First-principles data

PBEsol+D3(BJ) gives As4Ga3In in R3m (remark: doubtful: it includes the strain energy of another functional's geometry) a formation energy of -0.21 eV per atom.
MS0 gives NNb3P3Ta in Cm (remark: doubtful: it includes the strain energy of another functional's geometry) an energy of mixing from TaNb3P4 and TaNb3N4 in the Cm structure of 152.3 meV/atom.